Simulation summary

[DFT (r2SCAN)] MoC (molybdenum monocarbide) [P-6m2], In impurity, element-rich limits at μ_i = μ_i(pure element) or where a vacancy formation energy reaches zero, other compounds neglected (remark: this method missed its lab check; this route is in doubt): Mo-rich equilibrium activation enthalpy of diffusion via V_Mo, with its most stable site as the zero of energy = 8.67 eV, activation energy for C-vacancy-mediated diffusion at equilibrium under Mo-rich conditions, referenced to the most stable site = 7.57 eV, activation energy for Mo-vacancy-mediated diffusion at equilibrium under C-rich conditions, referenced to the most stable site = 8.24 eV, C-rich equilibrium activation enthalpy of diffusion via V_C, with its most stable site as the zero of energy = 8.85 eV
[optB86b-vdW on r2SCAN geometries] Mo2C (dimolybdenum carbide) [Pbcn], V impurity, element-rich limits at μ_i = μ_i(pure element) or where a vacancy formation energy reaches zero, other compounds neglected (remark: the same calculation in r2SCAN missed its lab check; this route is in doubt): Mo-rich equilibrium activation enthalpy of diffusion via V_Mo, with its most stable site as the zero of energy = 5.29 eV, activation energy for Mo-vacancy-mediated diffusion at equilibrium under C-rich conditions, referenced to the most stable site = 5.01 eV
[optB86b-vdW on r2SCAN geometries] Mo3Si (trimolybdenum silicide) [Pm-3n], Bi impurity, element-rich limits at μ_i = μ_i(pure element) or where a vacancy formation energy reaches zero, other compounds neglected (remark: the same calculation in r2SCAN missed its lab check; this route is in doubt): Mo-rich equilibrium activation enthalpy of diffusion via V_Mo, with its most stable site as the zero of energy = 6.06 eV, activation energy for Mo-vacancy-mediated diffusion at equilibrium under Si-rich conditions, referenced to the most stable site = 4.02 eV
[DFT (r2SCAN)] MoN (molybdenum mononitride) [Pnma], Ta impurity, element-rich limits at μ_i = μ_i(pure element) or where a vacancy formation energy reaches zero, other compounds neglected (remark: this method missed its lab check; the perfect host can distort, which makes this less sure; this route is in doubt): Mo-rich equilibrium activation enthalpy of diffusion via V_Mo, with its most stable site as the zero of energy = 3.68 eV, activation energy for Mo-vacancy-mediated diffusion at equilibrium under N-rich conditions, referenced to the most stable site = 2.65 eV